| Formula | Space group | Case | Theory | Remark | Surface energy [J/m2] | experiment |
|---|---|---|---|---|---|---|
| (100) tetragonal TiNiAl₂ surface | I4/mmm | 6.5 Å thick layer | DFT (LDA) | doubtful: it includes the strain energy of another functional's geometry | 1.64 | - |
| (100) orthorhombic TaMo₂ surface | Fmmm | 4.8 Å thick layer | RPBE | doubtful: it includes the strain energy of another functional's geometry | 3.16 | - |
| (110) orthorhombic W₂MoSi₆ surface | Fmmm | 5.9 Å thick layer | PET-MAD-S 1.6 (machine-learned potential) | - | 2.52 | - |
| (0001) β-MoSi₂ surface | - | 13.1 Å thick layer | PET-OMAD-S (machine-learned potential) | - | 1.88 | - |
| (110) L10 NiZn surface | - | 5.8 Å thick layer | DFT-PBE | - | 1.57 | - |
| (100) orthorhombic Fe₃CoNi₃ surface | Imm2 | 6.2 Å thick layer | MACE-MPA-0 (machine-learned potential) | - | 2.42 | - |
| (112̄0) rhombohedral KBiS₂ surface | R3̄m | 6.1 Å thick layer | DFT-PBEsol | - | 0.58 | - |
| (101̄0) wurtzite CuCl surface | P6₃mc | 13.2 Å thick layer | DFT-PBE | - | -0.12 | - |
| LaYO3 | P-3m1 | (11-20) surface, 7.5 Å film | r2SCAN+D3(BJ)-ATM | - | 1.38 | - |
| (100) orthorhombic ordered Ge₀.₅Si₀.₅O₂ surface | Pmn2₁ | 7.0 Å thick layer | DFT-PBEsol | - | 2.47 | - |
| (112̄0) hexagonal Ni₂SbTe₂ surface | P6₃/mmc | 3.9 Å thick layer | DFT-PBEsol | doubtful: it includes the strain energy of another functional's geometry | 0.75 | - |
| (112̄0) rhombohedral KInS₂ surface | R3̄m | 5.8 Å thick layer | DFT-PBEsol | - | 0.42 | - |
| HfO2 | P42/nmc | (100) surface, 5.3 Å film | SevenNet-l3i5+D3(BJ) (machine-learned potential) | - | 2.05 | - |
| trigonal Te | P3121 | (0001) surface, 6.0 Å film | DFT (LDA) | - | 0.30 | - |
| (112̄0) rhombohedral AlInO₃ surface | R3c | 10.3 Å thick layer | DFT-PBEsol | - | 1.43 | - |
| (112̄0) rhombohedral ZrTiCS surface | R3m | 6.7 Å thick layer | PET-MAD-S 1.6 (machine-learned potential) | - | 2.25 | - |
| (112̄0) rhombohedral CsBrF₆ surface | R3̄ | 4.0 Å thick layer | r2SCAN+D3(BJ) | doubtful: it includes the strain energy of another functional's geometry | 0.14 | - |
| β-Sn3N4 | P63/m | (0001) surface, 8.6 Å film | DFT (LDA) | doubtful: it includes the strain energy of another functional's geometry | 1.89 | - |
| (110) L10 NiCu surface | P4/mmm | 10.5 Å thick layer | DFT-PBEsol | - | 2.26 | - |
| (0001) beta-Si₃N₄ surface | - | 4.4 Å thick layer | PBE+D3(BJ) | doubtful: it includes the strain energy of another functional's geometry | 3.20 | Si3N4 (phase not stated): mean surface energy = 1.8 J/m² (clean powder surface) |
| (101̄0) trigonal CoNi₂Si₆ surface | P3̄m1 | 13.2 Å thick layer | revPBE | doubtful: it includes the strain energy of another functional's geometry | 1.46 | - |
| (100) tetragonal LiMnAs surface | P4/nmm | 5.7 Å thick layer | DFT-PBEsol | not the ground state | 0.83 | - |
| (112̄0) rhombohedral Li₄CdP₂ surface | R3̄m | 6.6 Å thick layer | BLYP | - | 0.47 | - |
| (001) tetragonal BaO₂ surface | - | 10.3 Å thick layer | DFT-r2SCAN | - | 0.34 | - |